Calculated properties

Within r2SCAN+rVV10, one He atom in vitreous GeSe (site of lowest insertion energy in one supercell, nearest atom of the unperturbed glass 2.89 Å from its center, tightest contact He–Se 2.93 Å, thermal motion neglected) (remark: a learned potential made the glass) is found to have a Bader charge on He of -0.03 e, a max. glass-atom displacement of 0.06 Å and a distortion energy of the glass matrix of 0.01 eV. Within DFT-r2SCAN, He migration by the interstitial mechanism in WSi2 (space group I4/mmm) (at the highest saddle for diffusion within the (001) plane, He next to 2 Si) is found to have a Bader charge on He of -0.23 e and a volume of the He atom's Bader basin of 3.6 Å³.